First-principles data

compound; space group; system; method; N(E) within ~0.2 eV of EF [states/eV per atom]; near-EF spin polarization [%]; maximum spin magnetic moment on a single atom [μB]; orbital moment m_orb of the most strongly magnetic element [μB]; energy relative to the unstrained structure [meV atom⁻¹]; average of the two in-plane principal stresses (tension taken as positive) [GPa]
Au5Co; #123; (001) in-plane biaxial strain of +1.5%; DFT-LDA; 0.807; -65.50; 1.638; 0.059; 2.613; 1.660